DFT results

compound; system; theory; remark; log10 of the rate constant (s⁻¹) for reaction from the adsorbed state at 100 °C; log10 of the rate constant (s⁻¹) for reaction from the adsorbed state at 200 °C; log10 of the rate constant (s⁻¹) for reaction from the adsorbed state at 300 °C; log10 of the rate constant (s⁻¹) for reaction from the adsorbed state at 400 °C
α-cristobalite SiO₂(101) with a single-silanol density of 4.9 nm⁻²; "reaction O-WF5* + Me2NNH2 → O-WF4(NHNMe2)* + HF (co-reactant's ligand exchange; following O-H* + WF6 → O-WF5* + HF; the grafted W is bonded to one O of the surface), 1.63 nm² cell"; transition-state theory on rev-vdW-DF2//r²SCAN+rVV10; r2SCAN+rVV10 missed its lab check on barriers; -1.3; 1.2; 2.8; 3.9